DFT results

Within MS1, a (100)-oriented surface of In₂Ga₂AlN₅ [#5] (slab thickness = 3.7 Å) is found to have an electron affinity of 3.8 eV.
A (010)-oriented surface of Cs₂PbSbH [#11] (slab thickness = 9.3 Å) was studied in PBEsol+D3(BJ), where its electron affinity equals 2.1 eV.
A (110)-oriented surface of double perovskite Ba₂HoTaO₆ (slab thickness = 5.9 Å) was studied in r2SCAN, where its electron affinity equals 2.5 eV.
A freestanding sheet of At [#64] (3L) was studied in HSE12s, where its electron affinity equals 4.8 eV.
A (112̄0)-oriented surface of InGa₂B₂P₅ [#160] (slab thickness = 5.4 Å) was studied in r2SCAN (remark: doubtful: the cells may differ in a second way, such as a distortion that only some of them made, so their differences needn't come from the stated change), where its electron affinity equals 4.4 eV.
The (11-20) surface of HfZr2SiC4 [P3m1] (3.4 Å film) was studied in vdW-DF2, where its electron affinity equals 3.4 eV.
Within HSE06+D3(BJ), a freestanding sheet of GdSI [#59] (2L) is found to have an electron affinity of 3.8 eV.
A sheet of Hf2SnSe6 [P-31m] (4 layers) was studied in HSE06+D3, where its electron affinity equals 5.6 eV.
Within SCAN+rVV10, a (100)-oriented surface of Ca₂AsH [#129] (slab thickness = 8.7 Å) is found to have an electron affinity of 1.5 eV.
The (11-20) surface of BeCdSSe [P3m1] (13.3 Å film) was studied in PBEsol, where its electron affinity equals 3.7 eV.
Within r2SCAN, a (112̄0)-oriented surface of In₅N₂As₂Sb [#160] (slab thickness = 8.0 Å) is found to have an electron affinity of 4.5 eV.
Within HSE06, a (101̄0)-oriented surface of MgPb₃S₄ [#166] (slab thickness = 5.8 Å) is found to have an electron affinity of 4.2 eV.
Within PBEsol, the (100) surface of HfSbTe [Immm] (3.8 Å film) is found to have an electron affinity of 4.1 eV.
A (010)-oriented surface of BeZnTe₂ [#33] (slab thickness = 4.1 Å) was studied in HLE17, where its electron affinity equals 3.6 eV.
A (100)-oriented surface of NaMg₂AlSe₄ [#121] (slab thickness = 15.7 Å) was studied in r2SCAN, where its electron affinity equals 3.7 eV.
Within HSE06, a (110)-oriented surface of SiSn [#199] (film thickness: 10.1 Å, termination: H) is found to have an electron affinity of 4.2 eV.